Calculated properties

[DD-RSH-CAM] YHf2TaO8 (I-4m2): theoretical band gap = 5.85 eV